Computed values

In₂BiAs (I-42d, no. 122); LDA; compression modulus 48 GPa
KInW2O8 (P-3m1); HSE06; calculated E_gap 6.3 eV
Be2SSe (P-4m2); PET-OMat-S+D3(BJ) (machine-learned potential) (remark: without LO-TO splitting); highest phonon wavenumber at q = 0 (without LO–TO splitting) 642 cm^-1
Sc3N (R-3c); PBEsol; e-ph resistivity at room temperature (I ∥ ab) 124.0 uOhm cm; phonon resistivity ρph parallel to c at room temperature 54.97 uOhm cm; electron-phonon coupling strength λ 0.442; electron mean free path λ (300 K) 1.942 nm
La₂O₂Te (lanthanum oxytelluride) (P-3m1, no. 164); PBEsol; compression modulus 89 GPa
Pt₂Co₃ (R-3m, no. 166); PBEsol; compression modulus 252 GPa
BaSrTi2N4 (I-4); r²SCAN+D3(BJ)-ATM; highest zone-center phonon frequency of the computed cell 846.5 cm^-1; ΔH_mix relative to BaTiN₂ (I-42d) and SrTiN₂ (I-42d) 14.58 meV per atom
Ga₅P₂As₃ (I-4m2, no. 119), on the lattice of In5P2As3; PBEsol (remark: without LO-TO splitting); highest phonon wavenumber at q = 0 (without LO–TO splitting) 275 cm^-1